Within DFT (r2SCAN), CoCl2 [P42/nmc] is found to have an E_f of -1.0 eV per atom. In experiments on CoCl2 (R-3m), the formation enthalpy is -317.1 kJ/mol (298 K).
rhombohedral CdF6Ni [R-3, #148] was studied in DFT (r2SCAN), where its F2 release energy equals 1.79 eV per molecule and its weight fraction released as F2 in the first step equals 6.7 %.
Within DFT (r2SCAN), tetragonal MnSn4Tc [I422, #97] is found to have a volume of 20 Å³/atom.
tetragonal AuCs3F6 [I4/m, #87] was studied in hybrid DFT (HSE06), where its calculated minimum vertical gap between the valence and conduction bands equals 3.33 eV.
orthorhombic NiPdSi [Pnma, #62] was studied in DFT (r2SCAN), where its shear modulus equals 65 GPa and its Young modulus equals 177 GPa.
cubic F44La6MgZr6 [F-43m, #216] was studied in PBE0, where its volume equals 20 Å³/atom.
MnFeBr4 [P21212] was studied in r²SCAN+U+rVV10, where its volumetric mass density equals 4.66 g/cc and its energy relative to competing phases equals 45 meV per atom.
hexagonal P3Pa3Pt2Ru [P-6m2, #187] was studied in DFT-PBEsol, where its E_f equals -1.2 eV per atom.
hexagonal MgP4Rh6 [P-6m2, #187] was studied in DFT (r2SCAN), where its shear modulus equals 58 GPa and its Young modulus equals 160 GPa.
U2FeOs [P213] was studied in DFT (r2SCAN), where its volume equals 17 Å³/atom.
Within r²SCAN+rVV10, VNi2Be3Si [P4/nmm] is found to have a volume of 10 Å³/atom.
monoclinic INaO6Sr2 [P21/c, #14] was studied in DFT-PBE, where its E_f equals -1.8 eV per atom.
monoclinic LuMg2N4Ta [C2/c, #15] was studied in DFT (r2SCAN), where its volume equals 11 Å³/atom.
trigonal CaNi2O6Sr [P3m1, #156] was studied in DFT (r2SCAN), where its volume equals 12 Å³/atom.
Ba2PbCl6 [P31c] was studied in r²SCAN+rVV10, where its total magnetic moment per atom equals 0.0 Bohr magnetons per atom.
monoclinic C16Cl6PdRb4 [Cm, #8] was studied in r²SCAN+rVV10, where its total magnetic moment per atom equals 0.0 Bohr magnetons per atom.